Simulation summary

Calculations on N<sub>O</sub> (site 2 of 3) in Pd<sub>4</sub>AgO<sub>8</sub> [C2/m, monoclinic] (1 of 16 replaced) with DFT (PBEsol) yield a ΔE<sub>sub</sub> of 1.73 eV.
Calculations on Mo<sub>Hf</sub> in Hf<sub>2</sub>AlGe<sub>4</sub> [P-4m2, tetragonal] (1 of 8 replaced) with DFT (r2SCAN) yield a ΔE<sub>sub</sub> of 1.59 eV.